Within DFT-PBEsol, HfPtPdZn in I4̄m2 is found to have an average volume per atom of 15.6 A^3/atom. ruthenium monosilicide (RuSi) in Pnma was studied in MACE-MPA-0 (machine-learned potential), where its average volume per atom equals 13.8 A^3/atom. Within BEEF-vdW, Na₂BaO₂ in P3̄m1 is found to have a shear modulus (VRH average) of 31.80 GPa, a Young's modulus (Voigt–Reuss–Hill average) of 79.89 GPa, a C11 of 95.10 GPa, a C12 of 32.06 GPa and a C13 of 36.51 GPa. Within PET-MAD-S 1.6 (machine-learned potential), Mg₂Pb₂SnS₅ in R3m (at 2 GPa) is found to have an average volume per atom of 21.9 A^3/atom. SrYPt2Zn in F222 was studied in MS0, where its average volume per atom equals 22.8 A^3/atom. Within DFT (LDA), Mo2RhAl in Pmmm is found to have an average volume per atom of 14.3 A^3/atom. Sr₄H₃F₅ in P4̄3m was studied in DFT-r2SCAN, where its formation energy equals -2.90 eV/atom. Within DFT-HSE06, Ta₂VIr₃Rh₃Zn₃ in Imm2 is found to have an electronic DOS in a window of about ±0.4 eV centered on the Fermi energy of 0.271 states/eV per atom and an energy of mixing ΔE_mix (reference states: TaIrRhZn and VIrRhZn, both in space group I4̄m2) of 0.143 meV atom⁻¹. ordered CuSn₀.₅Ge₀.₅P₂ in I4̄ was studied in DFT-r2SCAN, where its average volume per atom equals 19.8 A^3/atom. Within DFT (LDA), ordered Mg₀.₈Zn₀.₂S₀.₆Se₀.₄ in R3m is found to have a calculated energy gap of 1.97 eV. Within DFT-r2SCAN, V2Al in I4/mmm is found to have a basal-plane ρe-ph at 300 K of 20.56 μΩ cm, a phonon-induced electrical resistivity in the c direction at 300 K of 112.8 μΩ cm, a λep of 0.429 and an electronic mean free path ℓ at 300 K of 3.993 nm. Within SevenNet-l3i5 (machine-learned potential), HfZr₂NbN₄ in Pmmm is found to have a lowest optical-branch frequency at the BZ center (negative for an imaginary mode) of 91.56 cm⁻¹. Within DFT-HSE06, Zr₅Cr in Cmmm is found to have an average volume per atom of 22.2 A^3/atom. Mg₂AgInSe₄ in I4̄2m (-1.5% biaxial strain in the (100) plane) was studied in DFT-r2SCAN, where its average volume per atom equals 26.9 A^3/atom. Within TASK, CoAu₂CuSn₂ in Immm (remark: not the ground state; doubtful: the run may have ended in a false, metastable or unconverged electronic or spin state) is found to have a net magnetization of 0.26 μ_B/atom. YZrIr₂Al in I4̄m2 was studied in mBEEF, where its electronic DOS in a window of about ±0.2 eV centered on the Fermi energy equals 0.720 states/eV per atom.